{"formula": "amorphous In-Ga oxide (In:Ga = 1:1)", "case": "O atom (bonded to 2 In and 2 Ga; 3.58 Å from the defect) at an O vacancy (charge 0; the missing O was bonded to 3 In and 1 Ga; nearest metals Ga at 1.5 Å, In at 2.0 Å, In at 2.4 Å, In at 2.5 Å and Ga at 3.5 Å)", "xc": "r2SCAN", "remark": "such values missed their lab check; a learned potential made the glass", "¹⁷O quadrupolar coupling constant C_Q [MHz]": -1.84, "quadrupole asymmetry parameter η": 0.30}
{"formula": "indium gallium oxide (amorphous, 2 In per 1 Ga)", "case": "O atom (bonded to 4 In; 3.99 Å from the defect) at interstitial H (charge -1; as H on metal; nearest metals In at 2.0 Å, In at 2.0 Å, Ga at 3.0 Å, Ga at 3.2 Å and In at 3.5 Å)", "xc": "HSE06 on r2SCAN geometries", "remark": "such values missed their lab check; a learned potential made the glass; usually not the lowest form at this charge; includes a lasting rearrangement of the glass", "¹⁷O quadrupolar coupling constant C_Q [MHz]": 2.67}
{"formula": "indium gallium oxide (amorphous, 1 In per 5 Ga)", "case": "O atom (bonded to 3 Ga; 3.72 Å from the defect) at interstitial H (charge -1; as H on metal; nearest metals Ga at 1.6 Å, Ga at 1.7 Å, Ga at 2.7 Å, Ga at 3.1 Å and Ga at 3.1 Å)", "xc": "r2SCAN", "remark": "such values missed their lab check; a learned potential made the glass; usually not the lowest form at this charge", "¹⁷O quadrupolar coupling constant C_Q [MHz]": 6.14, "quadrupole asymmetry parameter η": 0.06}
{"formula": "amorphous In-Ga-Zn-O (In:Ga:Zn = 2:3:1)", "case": "O atom (bonded to 2 In and 1 Ga; 3.55 Å from the defect) at an O vacancy holding one H (charge +1; as H on metal; the missing O was bonded to 2 In and 2 Ga; nearest metals Ga at 1.9 Å, Ga at 2.2 Å, In at 2.4 Å, In at 2.4 Å and Zn at 3.5 Å)", "xc": "LAK on r2SCAN geometries", "remark": "such values missed their lab check; a learned potential made the glass", "¹⁷O quadrupolar coupling constant C_Q [MHz]": 4.21}